First-principles data

The reaction Mo(PhEt)2 → C16H19Mo* + H* (by C-H scission; Mo(PhEt)2 = bis(ethylbenzene)molybdenum) at a full inhibitor layer of acetic acid (bound by AcOH → C2H3O* + O* + ½ H2; 3.9 per nm²), less one molecule per cell, on Mo (110), bare (1.54 nm² supercell) was studied in optB88-vdW//r²SCAN+rVV10 (remark: not checked against measurements; the inhibitors move aside, over an unknown barrier), where its energy of the adsorbed products relative to the separated reactants equals -1.92 eV. Within optB88-vdW//rev-vdW-DF2, the dissociation of adsorbed BN into adsorbed B and N on Ru(10-15) (remark: not checked against measurements) is found to have a surface reaction energy ΔE, each adsorbate in its own cell of 0.20 eV.